Calculated properties

Compound, Space group, experiment, Functional, Remark, Highest phonon frequency as q → 0 including the nonanalytic term [cm^-1]
α-Cr2O3, -, -, PBE0, -, 756
ferroelectric NaNO2, -, -, r²SCAN+rVV10, -, 1386
NaCl-type YbS, -, zone-centre LO phonon 272 cm⁻¹ (IR), BLYP, "the same as without the splitting, since it is a metal in BLYP", 184
scheelite-type SrMoO4, "I41/a, No. 88", -, "r²SCAN, harmonic", -, 917